Task: estimate the DFT (r2SCAN) result for an In atom (bonded to 5 O; 3.98 Å from the defect) at an O vacancy (charge +2; the missing O was bonded to 2 In and 1 Zn; nearest metals Zn at 2.0 Å, In at 2.1 Å, In at 2.3 Å, Zn at 2.7 Å and Zn at 3.1 Å) in non-crystalline InGaZnO$_4$ (remark: not checked against measurements; a learned potential made the glass; without the cell's charged background, about 0.2 eV higher per unit of positive charge; with the core hole its sign may differ).
Answer: In 1s binding energy shift in the initial-state approximation, relative to the In mean in the pristine film 0.33 eV and initial-state In 1s core-level shift (CLS) from the same atom's binding energy in the pristine structure 0.23 eV

Q: What does DFT (r2SCAN) give for an In atom (bonded to 6 O; 2.69 Å from the defect) at interstitial H (charge -1; as a hydroxyl; nearest metals In at 2.5 Å, In at 2.7 Å, Zn at 2.8 Å, Zn at 2.8 Å and In at 2.9 Å) in amorphous indium gallium zinc oxide with an atomic ratio of In:Ga:Zn = 2:1:1 (remark: not checked against measurements; a learned potential made the glass; the structure isn't a minimum in HSE06; metals trap two of the electrons, and in HSE06 such forms are almost never as stable as charge +1; includes a lasting rearrangement of the glass; without the cell's charged background, about 0.2 eV higher per unit of positive charge; with the core hole its sign may differ)?
A: The In 1s binding energy shift in the initial-state approximation, relative to the In mean in the pristine film is 0.12 eV and the initial-state In 1s core-level shift (CLS) from the same atom's binding energy in the pristine structure is 0.03 eV.

Task: estimate the DFT (r2SCAN) result for an In atom (bonded to 5 O; 3.40 Å from the defect) at an O vacancy holding two H (charge 0; as two H on metals; the missing O was bonded to 1 Ga and 3 Zn; nearest metals Zn at 1.7 Å, Zn at 1.9 Å, Zn at 1.9 Å, Ga at 2.4 Å and In at 3.5 Å) in amorphous indium gallium zinc oxide with an atomic ratio of In:Ga:Zn = 1:2:1 (remark: not checked against measurements; a learned potential made the glass; includes a lasting rearrangement of the glass; with the core hole its sign may differ).
Answer: In 1s binding energy shift in the initial-state approximation, relative to the In mean in the pristine film 0.04 eV and initial-state In 1s core-level shift (CLS) from the same atom's binding energy in the pristine structure -0.06 eV

Task: estimate the DFT (r2SCAN) result for an In atom (bonded to 5 O; to 6 O without the defect; 2.33 Å from the defect) at an O vacancy holding one H (charge +1; as H on metal; the missing O was bonded to 4 In; nearest metals In at 2.1 Å, In at 2.2 Å, In at 2.3 Å, In at 2.6 Å and In at 3.5 Å) in amorphous indium gallium zinc oxide with an atomic ratio of In:Ga:Zn = 10:1:1 (remark: not checked against measurements; a learned potential made the glass; without the cell's charged background, about 0.2 eV higher per unit of positive charge; with the core hole its sign may differ).
Answer: In 1s binding energy shift in the initial-state approximation, relative to the In mean in the pristine film 0.19 eV and initial-state In 1s core-level shift (CLS) from the same atom's binding energy in the pristine structure 0.55 eV

Q: What does DFT (r2SCAN) give for an In atom (neighbours O at 2.16, 2.21, 2.23, 2.24 and 2.37 Å; H at 1.87 Å; nearest metal Ga at 3.12 Å; 1.87 Å from the defect) at interstitial H (charge -1; as H on metal; nearest metals In at 1.9 Å, In at 2.0 Å, Ga at 2.8 Å, Ga at 3.0 Å and In at 3.5 Å) in amorphous indium gallium zinc oxide with an atomic ratio of In:Ga:Zn = 3:2:1 (remark: not checked against measurements; a learned potential made the glass; the structure isn't a minimum in HSE06; usually not the lowest form at this charge; without the cell's charged background, about 0.2 eV higher per unit of positive charge; with the core hole its sign may differ)?
A: The In 1s binding energy shift in the initial-state approximation, relative to the In mean in the pristine film is 0.23 eV and the initial-state In 1s core-level shift (CLS) from the same atom's binding energy in the pristine structure is 0.04 eV.

Q: What does DFT (r2SCAN) give for an In atom (bonded to 5 O; 3.14 Å from the defect) at an O vacancy holding one H (charge +1; as H on metal; the missing O was bonded to 3 In; nearest metals In at 2.1 Å, In at 2.3 Å, In at 2.5 Å, In at 3.1 Å and In at 3.2 Å) in a-In-Zn-O (cation ratio In:Zn = 5:1) (remark: not checked against measurements; a learned potential made the glass; without the cell's charged background, about 0.2 eV higher per unit of positive charge; with the core hole its sign may differ)?
A: The In 1s binding energy shift in the initial-state approximation, relative to the In mean in the pristine film is 0.08 eV and the initial-state In 1s core-level shift (CLS) from the same atom's binding energy in the pristine structure is 0.06 eV.

Q: What does DFT (r2SCAN) give for an In atom (bonded to 6 O; 2.78 Å from the defect) at interstitial H (charge +1; as a hydroxyl; nearest metals In at 2.5 Å, In at 2.7 Å, In at 2.8 Å, Zn at 2.8 Å and In at 2.9 Å) in amorphous indium gallium zinc oxide with an atomic ratio of In:Ga:Zn = 2:1:2 (remark: not checked against measurements; a learned potential made the glass; includes a lasting rearrangement of the glass; without the cell's charged background, about 0.2 eV higher per unit of positive charge; with the core hole its sign may differ)?
A: The In 1s binding energy shift in the initial-state approximation, relative to the In mean in the pristine film is 0.12 eV and the initial-state In 1s core-level shift (CLS) from the same atom's binding energy in the pristine structure is 0.13 eV.

Q: What does DFT (r2SCAN) give for an In atom (with a share of the trapped electrons; neighbours O at 2.16, 2.20, 2.27 and 2.33 Å; nearest metal In at 2.85 Å; 4.42 Å from the defect) at interstitial H (charge -1; as a hydroxyl; nearest metals In at 2.2 Å, In at 2.4 Å, In at 2.5 Å, In at 3.0 Å and In at 3.4 Å) in amorphous In2O3 (remark: not checked against measurements; a learned potential made the glass; it may ionize in a larger cell; metals trap two of the electrons, and in HSE06 such forms are almost never as stable as charge +1; without the cell's charged background, about 0.2 eV higher per unit of positive charge; with the core hole its sign may differ)?
A: The In 1s binding energy shift in the initial-state approximation, relative to the In mean in the pristine film is 0.26 eV and the initial-state In 1s core-level shift (CLS) from the same atom's binding energy in the pristine structure is -0.04 eV.

Task: estimate the DFT (r2SCAN) result for an In atom (bonded to 5 O; to 6 O without the defect; 2.37 Å from the defect) at an O vacancy (charge 0; the missing O was bonded to 2 In and 2 Zn; nearest metals In at 2.0 Å, Zn at 2.0 Å, Zn at 2.1 Å, In at 2.4 Å and Zn at 3.4 Å) in amorphous In-Zn oxide (In:Zn = 1:2) (remark: not checked against measurements; a learned potential made the glass; it may ionize in a larger cell; with the core hole its sign may differ).
Answer: In 1s binding energy shift in the initial-state approximation, relative to the In mean in the pristine film 0.19 eV and initial-state In 1s core-level shift (CLS) from the same atom's binding energy in the pristine structure 0.38 eV

Task: estimate the DFT (r2SCAN) result for an In atom (bonded to 5 O; 3.51 Å from the defect) at an O vacancy holding one H (charge -1; as H on metal; the missing O was bonded to 4 In; nearest metals In at 2.1 Å, In at 2.3 Å, In at 2.3 Å, In at 2.6 Å and Ga at 3.1 Å) in a-In-Ga-O (cation ratio In:Ga = 1:1) (remark: not checked against measurements; a learned potential made the glass; it may ionize in a larger cell; metals trap two of the electrons, and in HSE06 such forms are almost never as stable as charge +1; without the cell's charged background, about 0.2 eV higher per unit of positive charge; with the core hole its sign may differ).
Answer: In 1s binding energy shift in the initial-state approximation, relative to the In mean in the pristine film 0.07 eV and initial-state In 1s core-level shift (CLS) from the same atom's binding energy in the pristine structure 0.22 eV

Q: What does DFT (r2SCAN) give for an In atom (bonded to 6 O; 2.75 Å from the defect) at an O vacancy holding two H (charge +2; as one H on metal and a hydroxyl; the missing O was bonded to 3 In; nearest metals In at 2.0 Å, In at 2.2 Å, In at 2.2 Å, Ga at 3.0 Å and Zn at 3.1 Å) in amorphous In-Ga-Zn oxide (In:Ga:Zn = 4:2:3) (remark: not checked against measurements; a learned potential made the glass; without the cell's charged background, about 0.2 eV higher per unit of positive charge; with the core hole its sign may differ)?
A: The In 1s binding energy shift in the initial-state approximation, relative to the In mean in the pristine film is 0.30 eV and the initial-state In 1s core-level shift (CLS) from the same atom's binding energy in the pristine structure is 0.46 eV.

Q: What does DFT (r2SCAN) give for an In atom (bonded to 5 O; 3.80 Å from the defect) at an O vacancy holding one H (charge -1; as H on metal; the missing O was bonded to 1 In and 3 Zn; nearest metals Ga at 1.5 Å, In at 1.8 Å, Zn at 2.5 Å, Zn at 2.6 Å and Zn at 3.3 Å) in amorphous indium gallium zinc oxide with an atomic ratio of In:Ga:Zn = 1:1:4 (remark: not checked against measurements; a learned potential made the glass; metals trap two of the electrons, and in HSE06 such forms are almost never as stable as charge +1; without the cell's charged background, about 0.2 eV higher per unit of positive charge; with the core hole its sign may differ)?
A: The In 1s binding energy shift in the initial-state approximation, relative to the In mean in the pristine film is -0.29 eV and the initial-state In 1s core-level shift (CLS) from the same atom's binding energy in the pristine structure is -0.14 eV.

Task: estimate the DFT (r2SCAN) result for an In atom (bonded to 5 O; to 6 O without the defect; 3.88 Å from the defect) at an O vacancy holding two H (charge 0; as two H on metals; the missing O was bonded to 3 In and 1 Zn; nearest metals In at 1.9 Å, In at 2.5 Å, In at 2.5 Å, Zn at 2.6 Å and In at 3.6 Å) in amorphous indium gallium zinc oxide with an atomic ratio of In:Ga:Zn = 5:1:3 (remark: not checked against measurements; a learned potential made the glass; with the core hole its sign may differ).
Answer: In 1s binding energy shift in the initial-state approximation, relative to the In mean in the pristine film -0.37 eV and initial-state In 1s core-level shift (CLS) from the same atom's binding energy in the pristine structure -0.41 eV

Q: What does DFT (r2SCAN) give for an In atom (with a share of the trapped electrons; neighbours O at 2.11, 2.13 and 2.25 Å; nearest metal Zn at 2.76 Å; 2.4 Å from the defect) at interstitial H (charge -1; as a hydroxyl; nearest metals Zn at 2.2 Å, In at 2.4 Å, In at 2.6 Å, In at 2.7 Å and Ga at 3.0 Å) in amorphous In-Ga-Zn oxide (In:Ga:Zn = 3:1:2) (remark: not checked against measurements; a learned potential made the glass; metals trap two of the electrons, and in HSE06 such forms are almost never as stable as charge +1; without the cell's charged background, about 0.2 eV higher per unit of positive charge; with the core hole its sign may differ)?
A: The In 1s binding energy shift in the initial-state approximation, relative to the In mean in the pristine film is -0.09 eV and the initial-state In 1s core-level shift (CLS) from the same atom's binding energy in the pristine structure is -0.05 eV.

Q: What does DFT (r2SCAN) give for an In atom (bonded to 5 O; 3.55 Å from the defect) at interstitial H (charge -1; as a hydroxyl; nearest metals Zn at 2.5 Å, In at 2.8 Å, In at 2.8 Å, Ga at 3.0 Å and Ga at 3.1 Å) in amorphous indium gallium zinc oxide with an atomic ratio of In:Ga:Zn = 4:1:1 (remark: not checked against measurements; a learned potential made the glass; it may ionize in a larger cell; metals trap two of the electrons, and in HSE06 such forms are almost never as stable as charge +1; without the cell's charged background, about 0.2 eV higher per unit of positive charge; with the core hole its sign may differ)?
A: The In 1s binding energy shift in the initial-state approximation, relative to the In mean in the pristine film is 0.32 eV and the initial-state In 1s core-level shift (CLS) from the same atom's binding energy in the pristine structure is -0.02 eV.

Q: What does DFT (r2SCAN) give for an In atom (bonded to 5 O; to 6 O without the defect; 3.79 Å from the defect) at an O vacancy (charge 0; the missing O was bonded to 2 In and 1 Ga; nearest metals In at 2.0 Å, In at 2.4 Å, Ga at 2.6 Å, Zn at 3.1 Å and In at 3.8 Å) in amorphous indium gallium zinc oxide with an atomic ratio of In:Ga:Zn = 1:1:2 (remark: not checked against measurements; a learned potential made the glass; with the core hole its sign may differ)?
A: The In 1s binding energy shift in the initial-state approximation, relative to the In mean in the pristine film is 0.60 eV and the initial-state In 1s core-level shift (CLS) from the same atom's binding energy in the pristine structure is 0.29 eV.

Q: What does DFT (r2SCAN) give for an In atom (bonded to 4 O and 1 H; to 4 O without the defect; 1.98 Å from the defect) at interstitial H (charge -1; as H on metal; nearest metals Zn at 1.9 Å, In at 2.0 Å, In at 2.2 Å, Zn at 3.2 Å and Ga at 3.3 Å) in amorphous In-Ga-Zn oxide (In:Ga:Zn = 5:1:6) (remark: not checked against measurements; a learned potential made the glass; usually not the lowest form at this charge; without the cell's charged background, about 0.2 eV higher per unit of positive charge; with the core hole its sign may differ)?
A: The In 1s binding energy shift in the initial-state approximation, relative to the In mean in the pristine film is 0.29 eV and the initial-state In 1s core-level shift (CLS) from the same atom's binding energy in the pristine structure is -0.28 eV.

Task: estimate the DFT (r2SCAN) result for an In atom (bonded to 5 O; 2.92 Å from the defect) at interstitial H (charge +1; as a hydroxyl; nearest metals Zn at 2.2 Å, Zn at 2.3 Å, In at 2.4 Å, Zn at 2.8 Å and In at 2.9 Å) in a-In-Zn-O (cation ratio In:Zn = 1:1) (remark: not checked against measurements; a learned potential made the glass; without the cell's charged background, about 0.2 eV higher per unit of positive charge; with the core hole its sign may differ).
Answer: In 1s binding energy shift in the initial-state approximation, relative to the In mean in the pristine film -0.27 eV and initial-state In 1s core-level shift (CLS) from the same atom's binding energy in the pristine structure 0.19 eV

Q: What does DFT (r2SCAN) give for an In atom (with a share of the trapped electrons; neighbours O at 2.18, 2.18, 2.23 and 2.42 Å; nearest metal Ga at 2.64 Å; 1.52 Å from the defect) at an O vacancy (charge 0; the missing O was bonded to 1 In and 2 Ga; nearest metals In at 1.5 Å, Ga at 1.8 Å, Ga at 2.5 Å, Ga at 3.4 Å and Ga at 3.7 Å) in amorphous In-Ga oxide (In:Ga = 1:5) (remark: not checked against measurements; a learned potential made the glass; with the core hole its sign may differ)?
A: The In 1s binding energy shift in the initial-state approximation, relative to the In mean in the pristine film is 0.46 eV and the initial-state In 1s core-level shift (CLS) from the same atom's binding energy in the pristine structure is 0.38 eV.

Task: estimate the DFT (r2SCAN) result for an In atom (bonded to 5 O; 2.68 Å from the defect) at an O vacancy (charge +2; the missing O was bonded to 1 In and 3 Zn; nearest metals Zn at 2.2 Å, Zn at 2.6 Å, In at 2.7 Å, Zn at 2.7 Å and Zn at 3.3 Å) in amorphous indium gallium zinc oxide with an atomic ratio of In:Ga:Zn = 3:1:1 (remark: not checked against measurements; a learned potential made the glass; without the cell's charged background, about 0.2 eV higher per unit of positive charge; with the core hole its sign may differ).
Answer: In 1s binding energy shift in the initial-state approximation, relative to the In mean in the pristine film 0.65 eV and initial-state In 1s core-level shift (CLS) from the same atom's binding energy in the pristine structure 0.21 eV

Task: estimate the DFT (r2SCAN) result for an In atom (bonded to 5 O; 3.99 Å from the defect) (the higher in shift of 2 such) at an O vacancy (charge +2; the missing O was bonded to 2 In, 1 Ga and 1 Zn; nearest metals Ga at 2.1 Å, In at 2.3 Å, Zn at 2.5 Å, In at 2.7 Å and Ga at 3.6 Å) in amorphous indium gallium zinc oxide with an atomic ratio of In:Ga:Zn = 1:3:2 (remark: not checked against measurements; a learned potential made the glass; includes a lasting rearrangement of the glass; without the cell's charged background, about 0.2 eV higher per unit of positive charge; with the core hole its sign may differ).
Answer: In 1s binding energy shift in the initial-state approximation, relative to the In mean in the pristine film 0.46 eV and initial-state In 1s core-level shift (CLS) from the same atom's binding energy in the pristine structure 0.51 eV

Q: What does DFT (r2SCAN) give for an In atom (neighbours O at 2.10, 2.11, 2.16, 2.19 and 2.20 Å; nearest metal Zn at 2.95 Å) in a-In-Zn-O (cation ratio In:Zn = 1:3) (quenched structure 1, no defects) (remark: not checked against measurements; a learned potential made the glass)?
A: The In 1s binding energy shift in the initial-state approximation, relative to the In mean in the pristine film is 0.10 eV.